Computed values

According to r²SCAN+rVV10, the reaction Hf(NMe2)4 → C8H23HfN4* + H* (by C-H scission; Hf(NMe2)4 = tetrakis(dimethylamido)hafnium) at a full inhibitor layer of trimethoxy(propyl)silane (bound by Si(nPr)(OMe)3 → SiC5H13O2* + CH2O* + ½ H2; 2.0 per nm²), less one molecule per cell, on bare Mo(110) (1.54 nm² cell) has a Bader charge of the reacting Mo atom at the transition state of 0.15 e, a Bader charge of the reacting C atom at the transition state of 0.04 e and a Bader charge of the reacting H atom at the transition state of -0.16 e.